1. rhombohedral yttrium monochloride (YCl) in R-3m, isolated sheet, layer number N = 1: r2SCAN+D3(BJ) work function φ 4.7 eV
2. hexagonal Ir3Pt in P63/mmc, (0001) surface, thickness t = 6.7 Å: GGA-PBEsol work function φ 5.7 eV